{"formula": "Y2ScInN4", "sg": "#65", "xc": "PBEsol", "formation energy [eV/atom]": -1.38}
{"formula": "ZrMnFeP2", "sg": "F222", "xc": "r2SCAN", "volume [Å³/atom]": 12.9}
{"formula": "Rb4Li2BiSb", "sg": "#38", "case": "-3% [001] uniaxial strain", "xc": "HSE12", "theoretical smallest direct gap [eV]": 1.405, "energy relative to the unstrained cell [meV/atom]": 1.890, "uniaxial stress, positive in tension [GPa]": -0.492}
{"formula": "Hf3TiP4", "sg": "P3m1", "xc": "r2SCAN", "density of states within about 0.2 eV of the Fermi level [states/eV per atom]": 0.289}